At the G0W0@ωB97X-D3(BJ)//ωB97X-D3(BJ) level, gaseous Sn(iPr)(NMe2) (name: (dimethylamido)(isopropyl)tin) (remark: not checked against measurements) shows a binding energy of occupied level 20 (counted from the highest, with levels of like energy grouped) of 27.1 eV. At the G0W0@ωB97X-D3(BJ)//ωB97X-D3(BJ) level, gaseous Sn(OH)(acac) (name: (acetylacetonato)(hydroxo)tin) (remark: not checked against measurements) shows a binding energy of occupied level 20 (counted from the highest, with levels of like energy grouped) of 23.0 eV, a binding energy of occupied level 21 (counted from the highest, with levels of like energy grouped) of 24.3 eV, a binding energy of occupied level 22 (counted from the highest, with levels of like energy grouped) of 25.1 eV, a binding energy of occupied level 23 (counted from the highest, with levels of like energy grouped) of 29.1 eV and a binding energy of occupied level 24 (counted from the highest, with levels of like energy grouped) of 31.9 eV.